Calculated properties

We ran GGA-PBE on a neutral missing sulfur atom (VS) in MoS$_2$TaTe$_2$ (P$\bar{6}$m2) (24-atom supercell) (remark: doubtful) and found that its density of states N(E) averaged over approximately E$_F$ ± 0.4 eV is 0.346 states/eV per atom.
When In substituting for Sn in ZrSnS2Se2 (P3m1) (1 in 4) is calculated with PBE+D3(BJ), the computed largest gap near E$_F$ is 0.356 eV and the computed electronic gap between occupied and empty levels is 0.000 eV.
We ran GGA-PBEsol on a 2D slab of Br$_2$Co and found that its maximum site-projected spin moment is 2.373 μB.
We ran GGA-PBEsol on In2Al5Ga3N10 (Pm) and found that its conduction-band effective mass is 0.27 m0.